First-principles data

Compound; Space group; Case; Functional; Remark; Result
Mo(110)/wz-Al0.67Sc0.33N(0001)/Mo(110) heterostructure under short-circuit conditions; -; 10 cation planes thick, ordered alloy with zigzag chains of the rarer cation, bcc Mo strained to fit the film, abrupt single-domain model, at the interface that the polarization points toward; r2SCAN+rVV10; not checked against measurements; "areal density of Sc(film)–Mo(electrode) contacts 15.7 per nm²; closest Sc(film)···Mo(electrode) contact 2.80 Å; mean interfacial bond length between film Sc and electrode Mo 3.44 Å"
gaseous tris(dimethylamido)gallium (Ga(NMe2)3); -; "C atom (bonded to 3 H and N; one of 6 alike), isolated molecule"; r2SCAN ΔSCF on r2SCAN+rVV10 geometries; its lab check passed, but lacked some of these elements; "C 1s photoelectron peak position on a vacuum-referenced binding-energy scale calibrated with one experimental line 291.04 eV; ΔBE(C 1s) vs. gas-phase CH4 (reference C bonded to 4 H) 0.20 eV; C 1s XPS shift due to initial-state effects, relative to C with 4 bonded H neighbors in CH4 vapor 0.97 eV; screening contribution to the C 1s binding energy shift with respect to C bound to 4 H atoms in gaseous CH4 -0.77 eV"
OH-terminated β-Ga2O3(010) (5.8 terminal and 5.8 bridging groups per nm²) after exchange of 2.9 OH groups per nm² for fluorine; -; surface area of 1.37 nm² per cell; HSE06//r2SCAN+rVV10; -; "valence-band maximum (VBM) of the upper half-slab on the absolute vacuum scale -8.52 eV; lowest unoccupied eigenvalue of the upper half of the slab, aligned to the vacuum level -3.85 eV"
anti-rutile dititanium nitride; -; J ⟂ [001] within the (110) surface plane, single crystal, Fuchs-Sondheimer-type diffuse surfaces with p = 0; r2SCAN + a Boltzmann size-effect model; "not checked against measurements; its bulk resistivity comes from a calculation that missed its lab check"; "film resistivity ρ at t = 5 nm, T = 295 K 54.8 μΩ-cm; film resistivity ρ at t = 10 nm, T = 295 K 46.2 μΩ-cm; film resistivity ρ at t = 20 nm, T = 295 K 41.6 μΩ-cm"
the reaction CH2CCCCH2* → CH2CCCCH* + H* on Co/Si-terminated CoSi2(110); -; -; optB88-vdW//rev-vdW-DF2; not checked against measurements; reaction energy with each species adsorbed separately 0.26 eV
a-InGaZnO (In:Ga:Zn = 1:3:6); -; "O atom (bonded to 2 Ga and 2 Zn; 3.00 Å from the defect) at an O vacancy (charge 0; the missing O was bonded to 1 In, 2 Ga and 1 Zn; nearest metals Ga at 1.6 Å, Ga at 1.7 Å, Zn at 1.8 Å, In at 2.8 Å and Ga at 3.2 Å)"; DFT (r2SCAN); "such values missed their lab check; a learned potential made the glass"; "¹⁷O quadrupolar coupling constant C_Q 2.74 MHz; η (EFG) 0.83"
bare molybdenum(110); -; "reaction SiH2(NEt2)2 → SiH(NEt2)2* + H* (SiH2(NEt2)2 = bis(diethylamino)silane) at a full inhibitor layer of (dimethylamino)trimethylsilane (bound by SiMe3(NMe2) → SiC5H14N* + ½ H2; 2.0 per nm²), A = 1.54 nm² per cell"; optB88-vdW//r2SCAN+rVV10; "not checked against measurements; the inhibitors move aside, over an unknown barrier; the top may be a constrained point on the way into the layer"; transition-state energy relative to the separated reactants -0.11 eV
anatase (titania); -; Cu substitutional on Ti (Cu_Ti), charge 0, spin 3/2, about C2v symmetry, nucleus: Cu with 6 O at 1.96 to 2.02 Å, part of the defect and with the most spin; r2SCAN on HSE06 geometries; "not checked against measurements; a lower, rearranged state exists"; e²Qq/h for ⁶³Cu -4.48 MHz
AuAl2; Fm-3m; O migration by the interstitial mechanism; r2SCAN+rVV10 + harmonic transition-state theory on rescaled r2SCAN geometries and vibrations; not checked against measurements; "log10 of the diffusion coefficient in m²/s at 100 °C -10.8; log10 of the diffusion coefficient in m²/s at 400 °C -9.2; log10 of the diffusion coefficient in m²/s at 800 °C -8.5; activation energy for diffusion from the Arrhenius slope at 400 °C 0.26 eV; log₁₀ of the diffusivity prefactor in m²/s at 400 °C -7.2"
the reaction CH3NCH2* → CH3NCH* + H* on Al-terminated Al3Ta(110); -; -; RPBE//rev-vdW-DF2; -; "barrier height from the adsorbed reactant to the transition state 0.97 eV; transition-state level on the energy profile, with the gas-phase reactant as zero 0.30 eV"
amorphous InGaZnO4; -; "In atom (bonded to 5 O; to 4 O without the defect; 2.42 Å from the defect) at interstitial H (charge -1; as a hydroxyl; nearest metals In at 2.4 Å, Zn at 2.5 Å, Ga at 2.6 Å, Zn at 2.9 Å and In at 3.0 Å)"; LAK on r2SCAN geometries; "such values missed their lab check, which had only other elements; a learned potential made the glass; the structure isn't a minimum in HSE06; it may ionize in a larger cell; metals trap two of the electrons, and in HSE06 such forms are almost never as stable as charge +1"; C_Q (e²qQ/h) of ¹¹⁵In -309 MHz
hydroxylated monoclinic ZrO2(-111), with 4.5 bridging OH per nm²; -; "reaction O-[C6H11]* + Ru(EtCp)2 → O-Ru(EtCp)* + [C6H11]EtCp (Ru(EtCp)2 = bis(ethylcyclopentadienyl)ruthenium) at a full inhibitor layer of 3-hexyne (bound by hexyne + H* → C6H11*; 3.0 per nm²), less one molecule per cell,, 1.33 nm² cell"; ωB97M-V//r2SCAN+rVV10; "not checked against measurements; other bonds change too; the reference layer relaxed to a lower form"; ΔEr for forming the adsorbed products from the non-interacting reactants 1.94 eV
dissociative electron attachment to gas-phase RhHCl2 yielding RhHCl⁻ + Cl; -; -; PBE0-D3(BJ)//ωB97X-D3(BJ); "not checked against measurements; a ground state's spin is unsure"; thermochemical threshold at 0 K 0.86 eV
the gas-phase dissociative electron attachment e⁻ + YH(vinyl)2 → Y(vinyl)2 + H⁻; -; -; CCSD(T)//ωB97X-D3(BJ); not checked against measurements; thermochemical threshold at 0 K 2.39 eV
an adlayer of (CH3)3CN on Si-terminated TaSi2(10-12); -; 2.04 nm² cell; optB88-vdW//rev-vdW-DF2; "not checked against measurements; lies above a mixture of thinner and denser layers in rev-vdW-DF2"; integral formation energy per adsorbate at 3.4 nm⁻² coverage, vs. CH4(g), NH3(g) and H2(g) 1.90 eV
beta-silicon nitride; -; Si interstitial (Si_i), charge +3, spin 1/2, about Cs symmetry, nucleus: N with 3 Si at 1.74 Å, 3.36 Å from the atom with the most spin; hybrid DFT (HSE06); -; "¹⁴N Fermi contact hyperfine constant 2.89 MHz; ¹⁴N anisotropic hyperfine constant b (A∥ = a + 2b) 1.79 MHz; CQ(¹⁴N) -2.14 MHz; quadrupole asymmetry parameter 0.12; Voronoi spin population of the atom 0.038 electrons; s contribution to the site's PAW-sphere spin magnetisation 0.001 electrons"